First-principles data

We ran HSEsol on Sr3AgHBrF3 in Imm2 and found that its formation energy is -2.5 eV/atom. When YCI in C2/m (orbitals: C I Y) is calculated with r2SCAN+D4, the C s-orbital weight at E_F in the free-standing layer is 0.00 %, the monolayer C(p) PDOS fraction at E_F is 30 %, the I s-orbital weight at E_F in the free-standing layer is 0.00 %, the monolayer I(p) PDOS fraction at E_F is 7 %, the Y s-orbital weight at E_F in the free-standing layer is 0.00 % and the Y d-orbital character of the states at E_F in the freestanding monolayer is 60 %. When TeO3 in R-3c (temperature: 300, grain: 20, mass of: Te, mass: 72.6) is calculated with Boltzmann equation in r2SCAN, with Te's mass set to 72.6, the average lattice thermal conductivity at 300 K for a grain size of 20 nm (BTE, r2SCAN, atomic mass of one element modified) is 13.17 W/(m K). We ran DFT (r2SCAN) on BeSiN2 in Pmc21 and found that its phonon thermal conductivity κ_ph in the direction where it is highest, from the Boltzmann equation with r2SCAN at 300 K is 274.58 W/(m K). When SrPb4Se5 in R-3m is calculated with derived from AMSET without the carriers' screening of phonons (r2SCAN's bands fitted to HSE06's, with spin-orbit coupling), and from the phonons' Boltzmann equation (r2SCAN+rVV10), the peak n-type ZT at 600 K with the lattice thermal conductivity scaled from 300 K is 0.22. We ran DFT (PBEsol) on the (02-21) surface plane of V3W in R-3m and found that its WF is 4.9 eV. We ran DFT (r2SCAN) on Na3AlF6 in R3 and found that its ε_s is 6. In the lab, Na3AlF6 (P21/c) shows a static permittivity of 6 (bulk value). When La2NiCu3Si4 in P-4m2 is calculated with DFT (r2SCAN), the middle principal plasma frequency normalised by the highest is 0.93, the solar absorptance of a flat surface is 47 %, the visible light transmittance of a film 10 nm thick is 32 %, the localised surface plasmon Q factor (−ε_1/ε_2) for 633 nm light is 0.00, the R(633 nm) is 48 % and the polarization contrast in reflectance at 633 nm is 0 points. We ran DFT (r2SCAN) on SrAl2O4 in C2 and found that its formation energy is -3.3 eV/atom. Experimentally, SrAl2O4 (P21) has a formation enthalpy of -554.98 kcal/mol (298 K). When Cu2ZnNiTe4 in I-42m is calculated with r2SCAN+rVV10, the magnetic moment per atom is 0.0 Bohr magnetons per atom. When CaB3C3 in R32 is calculated with DFT (r2SCAN), the shear modulus is 58 GPa and the E-modulus is 152 GPa. When ZnIn3SnN5 in P21 is calculated with r2SCAN+rVV10, the formation energy is -0.1 eV/atom.